B2GP-PLYP-D3(BJ)//ωB97X-D3(BJ) run on the gas-phase dissociative electron attachment e⁻ + Hf(iPr)(OMe)3 → Hf(OMe)3 + iPr⁻ (remark: not checked against measurements) finished: thermochemical threshold at 0 K = 3.32 eV
ωB97M-V//ωB97X-D3(BJ) run on the gas-phase dissociative electron attachment e⁻ + SnH2Br2 → SnH2Br + Br⁻ (remark: not checked against measurements) finished: thermochemical threshold at 0 K = 0.01 eV
PBE0-D3(BJ)//ωB97X-D3(BJ) run on gas-phase dissociative electron attachment e⁻ + WCpH2 → WH2⁻ + Cp (remark: not checked against measurements; a ground state's spin is unsure) finished: thermochemical threshold at 0 K = 3.42 eV
r²SCAN-D4//ωB97X-D3(BJ) run on the gas-phase dissociative electron attachment e⁻ + SiFClBrI → SiClBrI⁻ + F (remark: not checked against measurements) finished: thermochemical threshold at 0 K = 3.30 eV
CCSD(T)//ωB97X-D3(BJ) run on dissociative electron ionisation of an isolated GeOF molecule giving neutral GeO, F⁺ and 2 outgoing electrons (remark: not checked against measurements) finished: thermochemical threshold at 0 K = 19.80 eV
PBE0-D3(BJ)//ωB97X-D3(BJ) run on gas-phase dissociative ionization e⁻ + SiH2(nBu) → SiH2 + nBu⁺ (rearranged) + 2 e⁻ (remark: not checked against measurements) finished: thermochemical threshold at 0 K = 9.79 eV
ωB97M-V//ωB97X-D3(BJ) run on gas-phase dissociative ionization e⁻ + ZnEtCl → ZnCl⁺ + C2H5 + 2 e⁻ (remark: not checked against measurements) finished: thermochemical threshold at 0 K = 11.83 eV
r²SCAN-D4//ωB97X-D3(BJ) run on gas-phase dissociative ionization e⁻ + iPr-fmd → CH3CHNCHNCH(CH3)2⁺ + CH3 + 2 e⁻, parent molecule: the neutral radical of the N,N'-diisopropylformamidinato ligand (remark: not checked against measurements) finished: thermochemical threshold at 0 K = 9.19 eV